Simulation summary

formula; case; theory; remark; quadrupole coupling C_Q of ¹⁷O [MHz]
underdense amorphous InGaZnO4 of density 5.53 g/cm³; "O atom (bonded to 1 In, 1 Ga and 1 Zn; 3.17 Å from the defect) at an O vacancy (charge 0; the missing O was bonded to 1 In, 1 Ga and 1 Zn; nearest metals Zn at 1.4 Å, Ga at 1.7 Å, In at 1.9 Å, Zn at 2.8 Å and Zn at 3.4 Å)"; LAK on r2SCAN geometries; "such values missed their lab check; a learned potential made the glass"; 5.71